Calculated properties

A15 Nb3Rh, uniaxial [110] strain of +1%, laterally clamped by DFT (PBEsol) (remark: without LO-TO splitting) => highest-frequency Γ mode without LO–TO splitting 280 cm-1
Cd3ZnSe3Te in Cm by PET-OMAD-S (machine-learned potential) (remark: without LO-TO splitting) => highest-frequency Γ mode without LO–TO splitting 195 cm-1
intermetallic Mg2ScSn in P4/mmm, +2.4% (001) biaxial strain by SG4 (remark: without LO-TO splitting) => highest-frequency Γ mode without LO–TO splitting 267 cm-1
BaLiSi in P63/mmc by DFT (PBEsol) (remark: without LO-TO splitting) => highest-frequency Γ mode without LO–TO splitting 312 cm-1
K2CdGeCl6 in R3 by DFT (PBEsol) (remark: without LO-TO splitting) => highest-frequency Γ mode without LO–TO splitting 263 cm-1
titanium gallium germanide Ti4GaGe in P4/mmm by MACE-MPA-0 (machine-learned potential) (remark: without LO-TO splitting) => highest-frequency Γ mode without LO–TO splitting 252 cm-1
intermetallic TiRhAg2 in I4/mmm, at a pressure of 1.5 GPa by DFT (r2SCAN) (remark: without LO-TO splitting) => highest-frequency Γ mode without LO–TO splitting 232 cm-1
CaAsO2Cl in P21/m by DFT (PBEsol) (remark: without LO-TO splitting) => highest-frequency Γ mode without LO–TO splitting 692 cm-1
tetragonal rutile vanadium dioxide by DFT (PBEsol) (remark: without LO-TO splitting) => highest-frequency Γ mode without LO–TO splitting 696 cm-1; vs experiment: VO2 (low-temperature phase, P21/c): highest zone-centre phonon 710 cm⁻¹ (infrared-active, E perpendicular to a_m, infrared spectroscopy)
calcium aluminum telluride Ca3Al2Te6 in R3 by DFT (r2SCAN) (remark: without LO-TO splitting) => highest-frequency Γ mode without LO–TO splitting 332 cm-1
titanium iron cobalt silicide TiFeCoSi in F-43m, -0.75% (001) biaxial strain by DFT (r2SCAN) (remark: without LO-TO splitting) => highest-frequency Γ mode without LO–TO splitting 348 cm-1
Zr3S2Se4 in P-3m1 by HSE06+D3(BJ) (remark: without LO-TO splitting) => highest-frequency Γ mode without LO–TO splitting 348 cm-1
cesium iridium selenide CsIrSe2 in P63/mmc by B3LYP (remark: without LO-TO splitting) => highest-frequency Γ mode without LO–TO splitting 210 cm-1
Na3LuBrCl5 in P1 by HISS (remark: without LO-TO splitting) => highest-frequency Γ mode without LO–TO splitting 269 cm-1
Hg3NI3 in Pm by DFT (r2SCAN) (remark: without LO-TO splitting) => highest-frequency Γ mode without LO–TO splitting 522 cm-1
Ca2AuCuP2 in P-6m2 by hybrid DFT (HSE06) (remark: without LO-TO splitting) => highest-frequency Γ mode without LO–TO splitting 285 cm-1